Computed values

With PBEsol, we obtain for a neutral molybdenum monovacancy in hexagonal C2 Mo1 Ta1 (P-6m2, #187) (supercell size: 36 atoms, reference: pure elements) a defect formation energy of 6.2 eV.

Calculations on a neutral oxygen monovacancy (site 1 of 2) in tetragonal ordered Hf<sub>0.5</sub>Zr<sub>0.5</sub>SiO<sub>4</sub> (I-4m2, #119) (supercell size: 36 atoms, reference: pure elements) with MACE-MPA-0 (machine-learned potential) yield a defect formation energy of 5.6 eV.

With r2SCAN+SOC, we obtain for a neutral carbon interstitial in orthorhombic Mo1 Si6 V1 W1 (Fmm2, #42) (supercell size: 27 atoms, reference: pure elements) (remark: doubtful: it includes the strain energy of another functional's geometry) a defect formation energy of 3.4 eV.

Calculations on a neutral O vacancy (site 1 of 2) in BaZrO3 (I4/mcm) (30-atom cell, from the pure elements) with PBE yield a defect formation energy of 6.4 eV.

Calculations on a neutral antimony-on-arsenic antisite in monoclinic As1 In3 Sb2 (Cm, #8) (supercell size: 30 atoms, reference: pure elements) with r2SCAN yield a defect formation energy of 0.3 eV.

Calculations on a neutral Ga-on-In antisite in InGaBAs3 (P3m1) (24-atom cell, from the pure elements) with LDA (remark: doubtful: it includes the strain energy of another functional's geometry) yield a defect formation energy of -0.4 eV.

With PBE, we obtain for neutral interstitial silicon in beta-Si<sub>3</sub>N<sub>4</sub> (supercell size: 28 atoms, chemical potential limit: Si-rich) (remark: doubtful: it includes the strain energy of another functional's geometry) a defect formation energy of 6.4 eV.

With PET-OMAD-S (machine-learned potential), we obtain for a neutral Ge vacancy (next to 4 Si) in Si3Ge2Sn (Imm2) (30-atom cell, from the pure elements) a defect formation energy of 1.0 eV.